According to vdW-DF2, orthorhombic CuGe$_2$Ni$_5$ [Pbam] has a density of states within about 0.4 eV of the Fermi level of 0.497 states/eV per atom.
According to DFT-HSE06, neutral Sn$_\text{i}$ in orthorhombic Ge$_2$Nb$_5$Sn [Fmmm] (32-atom host supercell, chemical potentials taken from the elemental phases) (remark: doubtful: it includes the strain energy of another functional's geometry) has a formation energy of 5.12 eV.
At the PET-OMAD-S (machine-learned potential) level, triclinic Ag$_3$CuGe$_2$S$_6$ [P1] shows a formation energy of -0.26 eV per atom.
At the HSE12 level, the (10-10) surface of Pb4S2SeTe [R-3m] (3.7 Å film) shows a calculated smallest direct gap of 1.258 eV.
According to BEEF-vdW, tetragonal LaNi$_4$Zn$_2$ [I4/mmm] has a density of states within about 0.4 eV of the Fermi level of 0.840 states/eV per atom.
According to DFT-HSE06, Sn7Ge6Si3 [P3m1] has a density of states within about 0.4 eV of the Fermi level of 0.094 states/eV per atom.
According to DFT-r2SCAN, rhombohedral BaSrZn$_2$ [R3m] has a density of states within about 0.4 eV of the Fermi level of 0.932 states/eV per atom.
According to r²SCAN+SOC, neutral Va$_\text{Te}$ (site 1 of 2) in orthorhombic CdSeTeZn [I2$_1$2$_1$2$_1$] (32-atom host supercell, chemical potentials taken from the elemental phases) (remark: doubtful: it includes the strain energy of another functional's geometry) has a formation energy of 3.09 eV.
According to DFT-PBEsol, a (11-20) slab of hexagonal Gd$_2$O$_2$S (5.7 Å slab) has a mean distance to the nearest neighbour of 2.321 Å, a distance between the film's outermost nuclei of 4.006 Å and a shortest distance between two atoms of 2.166 Å.
According to DFT-r2SCAN, neutral Va$_\text{In}$ (site 2 of 6) in trigonal As$_3$In$_6$P$_2$Sb [P3m1] (36-atom supercell) has a mean outward shift of the defect site's first shell of neighbours of 0.059 Å and a largest shift of a host atom of 0.082 Å.
At the MACE-MPA-0 (machine-learned potential) level, a neutral O vacancy (site 3 of 4) in MgZnO2 [Cmmm] (24-atom cell, from the pure elements) shows a formation energy of 5.28 eV.
According to r²SCAN+rVV10, a (010) slab of monoclinic Mg$_2$Nb$_2$O$_7$ [C2/m] (8.7 Å slab) has a surface energy of 0.89 J/m².
According to rVV10, monoclinic MoS$_6$V$_2$ [C2/m] has a density of states within about 0.2 eV of the Fermi level of 0.431 states/eV per atom.
At the DFT-r2SCAN level, neutral H$_\text{i}$ in tetragonal KNbO$_4$Rb$_2$ [I-42m] (32-atom supercell) shows a largest shift of a host atom of 1.732 Å.
According to DFT-r2SCAN, the (100) surface of Ba8Mg [I4/mmm] (14.2 Å film) has a density of states within about 0.2 eV of the Fermi level of 1.453 states/eV per atom.
At the OFR2 level, cubic CrRh$_3$ [Pm-3m] shows a density of states within about 0.2 eV of the Fermi level of 0.994 states/eV per atom, a mean Fermi velocity of 4.822 10⁵ m/s, a spin polarisation near the Fermi level of 29.74 % and a largest spin moment on one atom of 2.248 μB.
According to DFT-r2SCAN, hexagonal Co$_3$Ti$_4$ [P6$_3$/m] has a formation energy of -0.20 eV per atom.
At the MACE-MPA-0 (machine-learned potential) level, orthorhombic Ag$_2$Au$_3$Ba$_3$ [Cmcm] shows a formation energy of -0.57 eV per atom.
According to MACE-MPA-0 (machine-learned potential), Ni$_\text{Ir}$ (next to 3 Al and 6 Th) in trigonal AlIrTh [P31m] (1-in-9 replacement) has a substitution energy of 1.11 eV.
At the DFT-r2SCAN level, tetragonal Cr$_5$CuSe$_8$ [I-4m2] shows a density of states within about 0.4 eV of the Fermi level of 0.274 states/eV per atom, a spin polarisation near the Fermi level of 89.38 % and a largest spin moment on one atom of 3.412 μB.
At the DFT-r2SCAN level, neutral Va$_\text{Ca}$ (next to 10 Al and 3 Pd) in orthorhombic Al$_4$Ca$_2$CuPd [Amm2] (32-atom host supercell, chemical potentials taken from the elemental phases) shows a formation energy of 2.66 eV.
At the optB88-vdW level, orthorhombic Au$_2$Co$_2$Mn$_2$NNi$_2$ [Fmmm] shows a net magnetic moment of 1.01 μB per atom.
At the rVV10 level, a free-standing 2D crystal of monoclinic BiGeTe$_3$ [P2$_1$/m] (thickness 1 layer) shows a cleavage energy of 0.54 J/m².
At the GAM level, a slab model of the (010) surface of Au$_4$HfSc (t$_{film}$ ≈ 9 Å, surface ∥ parent {100}_tet, Hg replacing the outermost Au) shows a density of states within about 0.2 eV of the Fermi level of 0.631 states/eV per atom.
According to HSE12, Zn$_\text{Au}$ (next to 6 Ag and 6 Au) in trigonal Ag$_2$Au$_7$ [P-31m] (1-in-21 replacement) (remark: doubtful) has a density of states within about 0.4 eV of the Fermi level of 0.241 states/eV per atom.
According to vdW-DF-C09, a (100) slab of monoclinic Ag$_3$Au$_2$Pd$_2$ [C2/m] (8.8 Å slab) (remark: doubtful) has a work function of 4.58 eV.
According to PET-OMat-S+D3(BJ) (machine-learned potential), monoclinic Al$_4$As$_3$InSb$_2$ [Cm] has a shear modulus (Hill average) of 31.12 GPa, a Young's modulus (Hill average) of 79.84 GPa, a Poisson's ratio (Hill average) of 0.283, a Vickers hardness (empirical estimate) of 4.699 GPa, a longitudinal speed of sound in a polycrystal of 4.839 km/s and a transverse speed of sound in a polycrystal of 2.663 km/s.
According to HSE12s, a (110) slab of tetragonal Al$_3$Co$_2$Pd [P4/mmm] (7.9 Å slab) has a calculated band gap of 0.00 eV.
According to HSE03, Mn$_\text{Cu}$ in orthorhombic CuO$_2$Sr (1-in-8 replacement) (remark: doubtful) has a net spin moment of the cell of 8 μB.
According to AM05, Pb substituting for In in Hf3InN [Cmcm] (1 in 6) (remark: doubtful: it includes the strain energy of another functional's geometry) has a substitution energy of 0.48 eV.
At the DFT-HSE06 level, a (10-10) slab of hexagonal CaInZn [P-62m] (12.6 Å slab) (remark: doubtful: it includes the strain energy of another functional's geometry) shows a surface energy of 0.73 J/m².
According to DFT-PBEsol, the (110) surface of RuCoCu2 [P4/mmm] (7.1 Å film) has a density of states within about 0.2 eV of the Fermi level of 1.285 states/eV per atom, a spin polarisation near the Fermi level of -27.45 % and a largest spin moment on one atom of 1.853 μB.